{"formula": "TlHg2PuBr8", "sg": "P-1", "xc": "HSE06", "theoretical Eg [eV]": 2.55}
{"formula": "Cs2RbSr2Br7", "sg": "I4/mmm", "xc": "HSE06", "theoretical Eg [eV]": 5.28}
{"formula": "Mo8Ga40C", "sg": "R-3", "xc": "HSE06", "theoretical Eg [eV]": 0.00}
{"formula": "Cu2Sb2Se5", "sg": "C2/m", "xc": "HSE06", "theoretical Eg [eV]": 0.00}
{"formula": "CaPd6Sb4", "sg": "P-6m2", "xc": "r²SCAN", "theoretical Eg [eV]": 0.00}
{"formula": "Au2Zn", "sg": "Cmcm", "xc": "HSE06", "theoretical Eg [eV]": 0.00}
{"formula": "CaSiN2", "sg": "Pna2_1", "xc": "HSE06", "theoretical Eg [eV]": 4.81, "experimental value": "CaSiN2 (orthorhombic, Pbca): optical gap 4.16 eV (powder, diffuse reflection spectrum)"}
{"formula": "CeAgPa2O8", "sg": "F222", "xc": "HSE06", "theoretical Eg [eV]": 1.87}